formula; space group; functional; E_form [eV atom⁻¹]
EuCrAmZrO6; F-43m, #216; r2SCAN+U; -3.18